1. interstitial F at the Σ3 (111)[1-10] symmetric tilt grain boundary in CsCl-type RhAl, one solute atom per 0.61 nm²: RPBE (remark: not checked against measurements; the fracture surfaces are metastable) effect of solute on work of separation, per solute atom, Rice-Wang (positive = cohesion-enhancing, negative = embrittling), ground-state solute site on either fracture surface -3.19 eV
2. hexagonal Ti6Si2B (space group P-62m), structure optimized with r2SCAN: r2SCAN + Boltzmann transport with a constant mean free path (remark: not checked against measurements) three-axis average of the transverse orbital MR at a field-mean free path product of 100 T nm 0.43 %, three-axis average of the transverse orbital MR at a field-mean free path product of 1000 T nm 23 %, longitudinal orbital magnetoresistance Δρ/ρ at Bℓ = 100 T nm, averaged over three axes 0.22 %, longitudinal orbital magnetoresistance Δρ/ρ at Bℓ = 1000 T nm, averaged over three axes 11 %
3. bare Ru(0001), reaction Ru(chd)(CO)3 → Ru(chd)(CO)2* + CO* (Ru(chd)(CO)3 = tricarbonyl(1,3-cyclohexadiene)ruthenium) at a full inhibitor layer of trimethoxy(propyl)silane (bound by Si(nPr)(OMe)3 → SiC6H15O3* + ½ H2; 1.9 per nm²), 1.57 nm² cell: optB88-vdW//r2SCAN+rVV10 (remark: not checked against measurements; the inhibitors move aside, over an unknown barrier; the top may be a constrained point on the way into the layer) transition-state energy relative to the separated reactants 0.57 eV, TS energy on the inhibited surface relative to that on the uninhibited surface, each at its best site 3.79 eV
4. otherwise hydrogen-covered silicon (110) surface, reaction Cl* + H* → HCl(g) (recombinative desorption) at two bonded surface atoms (Ge-Cl and Ge-H), slab model with a 1.25 nm² lateral cell: r2SCAN+rVV10 (remark: this method missed its lab check on barriers) E_a 2.04 eV, E_b,rev referenced to the adsorbed products 0.12 eV, E_a,overall incl. desorption (largest energy increase from any state to a later one) 2.20 eV
5. β-Si3N4 (space group P63/m), Hf on Si's site: r2SCAN with HSE06 band edges (remark: spin-orbit coupling matters here, and is left out; less sure for a partly filled d or f shell; a charge may not be stable; an unsure finite-size correction; the carriers may be the host's own; the host's gap may be too narrow) (-2/-4) charge transition level above the VBM 5.59 eV, (-2/-4) charge transition level below the CBM 0.18 eV
6. glassy SiO2, reaction Si-O + HF → Si-F + H-O of one molecule with one Si-O bond, initial state with the molecule next to one 1.63 Å bond chosen for a low-lying TS, where the attacked Si has 4 O neighbors and the leaving O has 2 Si, at 125° to that bond: r2SCAN+rVV10 (remark: a learned potential made the glass) Bader charge on Si at the site of attack 3.25 e, Bader charge on the leaving O atom -1.62 e, Bader charge q of the F from the incoming molecule -0.79 e, AIM charge on the hydrogen atom being transferred 0.76 e
7. O vacancy in a TiN(001)/amorphous ZrO2/TiN(001) stack, mixed Ti/Zr site (1 Ti, 3 Zr), 2.3 Å from the electrode's outermost plane at interface 2, 8.6×10¹³ cm⁻²: LAK (remark: one site in one model; the defect moves or rebonds away from this site; includes a wider rearrangement of the stack; not checked against measurements) E^f at E_F of the metal electrode, vs. O2 molecules 5.50 eV, O scavenging energy, site to electrode interstitial (negative if favorable) 7.46 eV, ΔE(O at this site + existing V_N in electrode → O on the N site), negative if downhill 1.01 eV, segregation energy of this site's O to the nearer interface (negative = segregation favored) 0.51 eV
8. cyclo[CH2CH2CH2CH2CH2CH2]* on Rh(111): detailed balance with unit sticking on r2SCAN+rVV10//rev-vdW-DF2 (remark: the same calculation in rev-vdW-DF2 missed its lab check on binding energies; the slab's lower magnetic state isn't used) log₁₀ of the desorption rate coefficient in s⁻¹ at 200 °C 5.4, log₁₀ of the desorption rate coefficient in s⁻¹ at 300 °C 7.1, log₁₀ of the desorption rate coefficient in s⁻¹ at 400 °C 8.3
9. wurtzite ZnO (space group P63mc), Sn on Zn's site, charge +2, no free-carrier scattering, 1e20 defects/cm³: HSE06 (partly with r2SCAN force constants) + T-matrix and Boltzmann transport (remark: the same calculation in r2SCAN missed its lab check on dopants that give free carriers; the change in the bonds probably reaches beyond the atoms calculated; the longest shear waves are probably too slow) mean inverse phonon lifetime at 0.5 THz from the defect mass difference alone 0.0075 ns⁻¹, mean inverse phonon lifetime at 1 THz from the defect mass difference alone 0.13 ns⁻¹
10. gaseous FeMe2, name: dimethyliron: ωB97M-V without VV10//ωB97X-D3(BJ) (remark: not checked against measurements) average static electronic dipole polarizability 8.44 Å³
11. hydroxylated m-ZrO2(-111) surface (4.5 bridging OH/nm²), reaction O-H* + HfCp2Me2 → O-Hf(C5H5)Me2* + CpH (HfCp2Me2 = bis(cyclopentadienyl)dimethylhafnium), 10 Pa gas pressure, 1.33 nm² cell: transition-state theory on HSE06-D3(BJ)//r2SCAN+rVV10 (remark: r2SCAN+rVV10 missed its lab check on sticking probabilities; a lower path may exist; includes a rearrangement of the surface; with estimated vibrations) log10 of the net turnover frequency in s⁻¹ at 150 °C, neglecting competing reactions 3.9, log10 of the net turnover frequency in s⁻¹ at 250 °C, neglecting competing reactions 3.8, log10 of the net turnover frequency in s⁻¹ at 350 °C, neglecting competing reactions 3.1, log10 of the net turnover frequency in s⁻¹ at 450 °C, neglecting competing reactions 2.4
12. amorphous InGaZnO4 of low density (5.53 g/cm³), Ga atom (bonded to 4 O; 3.48 Å from the defect) at interstitial H (charge -1; as a hydroxyl; nearest metals Zn at 2.3 Å, In at 2.5 Å, In at 2.6 Å, In at 3.0 Å and Ga at 3.5 Å): HSE06 on r2SCAN geometries (remark: such values missed their lab check; a learned potential made the glass; metals trap two of the electrons, and in HSE06 such forms are almost never as stable as charge +1; includes a lasting rearrangement of the glass) ⁷¹Ga quadrupole coupling constant (C_Q) -24.3 MHz
13. one added water molecule (whole or as two hydroxyls) in amorphous In-Ga oxide (In:Ga = 1:1), at a site beside a void where it rests at charge 0 as two hydroxyls, with O bonded to Ga at 1.86 Å, In at 2.14 Å, and O bonded to Ga at 2.01 Å, In at 2.41 Å, In at 2.60 Å, Fermi level at the conduction band minimum, against water vapour: DD-PBE0 (remark: a learned potential made the glass; not checked against measurements, and a related check on crystals missed; without dispersion; one site in one model) formation energy at charge 0 -0.45 eV
14. rutile SnO2 (space group P42/mnm), Ga on Sn's site, charge 0, spin 1/2, about C2v symmetry, nucleus: Sn with 6 O at 2.05 to 2.09 Å, 3.72 Å from the atom with the most spin, mean of 2 alike: HSE06 (remark: the isotropic part lacks core polarization) principal ¹¹⁹Sn hyperfine coupling constant of smallest magnitude 14.8 MHz, intermediate-magnitude principal component of the tin-119 hyperfine interaction 16.0 MHz, tin-119 hyperfine tensor eigenvalue with the largest absolute value 16.2 MHz
15. free-standing (110) film of 10 cation layers cut from zinc blende (F-43m) AlN, indexed with a = 4.4 Å, b = 4.4 Å, c = 4.4 Å, (2×2) slab, each surface with 5 adsorbed H2O per 54 Å²: PBEsol on r2SCAN+rVV10 geometries (remark: not checked against measurements; sensitive to the arrangement of H) absolute value of the vacuum-level discontinuity across the film 0.00 eV
16. bare Cu(111) surface, reaction CH3S* + H2O → MeSH + OH* at a full inhibitor layer of methanethiol (bound by MeSH → CH3S* + ½ H2; 6.1 per nm²), 10 Pa gas pressure, 1.48 nm² cell: transition-state theory on optB88-vdW//r2SCAN+rVV10 (remark: r2SCAN+rVV10 missed its lab check on layers' densities and losses; a higher saddle may lie on the way; a lower path may exist) log10 of the net turnover frequency in s⁻¹ at 150 °C, neglecting competing reactions -6.3, log10 of the net turnover frequency in s⁻¹ at 250 °C, neglecting competing reactions -5.0, log10 of the net turnover frequency in s⁻¹ at 350 °C, neglecting competing reactions -4.1, log10 of the net turnover frequency in s⁻¹ at 450 °C, neglecting competing reactions -3.4